Crystal; Space group; Case; Method; Remark; Result
orthorhombic HfIrZn; Cmcm; -; DFT (r2SCAN); -; net magnetization 0.00 μB per atom
rhombohedral Mn3GeO6; R3; -; hybrid DFT (HSE06); -; "theoretical min. direct gap 2.78 eV; ρ 5.37 g/cm3; energy relative to competing phases 57 meV per atom"
orthorhombic Sc4SeS3; Cmmm; (201)-oriented surface; DFT (r2SCAN); -; surface energy per unit area 0.61 J m⁻²
tetragonal CaPdBi2; P4/nmm; -; r2SCAN+rVV10; -; net magnetization 0.00 μB per atom
hexagonal Ba3MnN3; P6_3/m; (0001)-oriented surface; DFT (r2SCAN); -; E_vac − E_F 2.46 eV
Ni5Pd2; Ibam; -; DFT (r2SCAN); -; formation energy 0.10 eV atom⁻¹
Li2HgSiO4; I-42m; -; the RPA on formation and cohesion (on r2SCAN's orbitals); -; "atomisation energy per atom within the random phase approximation (RPA) 4.36 eV atom⁻¹; random-phase-approximation (RPA) formation energy -2.17 eV atom⁻¹"
CaLaMgTaO6; P21; -; the RPA on formation and cohesion (on r2SCAN's orbitals); -; random-phase-approximation (RPA) formation energy -3.38 eV atom⁻¹
Ir2Pb3; R-3c; -; DFT (r2SCAN); -; net magnetization 0.00 μB per atom
rhombohedral Bi6TeO12; R-3; -; G0W0 with spin-orbit coupling; -; theoretical E_gap 3.56 eV
Ca3SbBO3; P63/mmc; (0001) surface; DFT (r2SCAN); may be polar; surface energy per unit area 1.15 J m⁻²
HgBiAs; C2/m; (010) surface; r2SCAN+rVV10; -; E_vac − E_F 4.07 eV
MgRh2P; Pnma; (201) surface; DFT (r2SCAN); -; surface energy per unit area 1.37 J m⁻²
orthorhombic SrV2O5; Pmmn; -; r2SCAN+U+rVV10; -; compression modulus 69 GPa
tetragonal ZnBe3Te4; I-42m; -; r2SCAN+rVV10; -; "ρ 5.27 g/cm3; energy relative to competing phases 10 meV per atom; cohesive energy E_c 3.39 eV atom⁻¹"
tetragonal Li2SrSiS4; I-42m; -; DFT (r2SCAN); -; net magnetization 0.00 μB per atom